Simulation summary

Lu6PtIn2 (space group P-62m)
functional: PET-OMat-S (machine-learned potential)
remark: without LO-TO splitting
highest Γ-point phonon frequency: 122 cm-1

Sc2Se2Te (space group R3m)
functional: rVV10
remark: without LO-TO splitting
highest Γ-point phonon frequency: 265 cm-1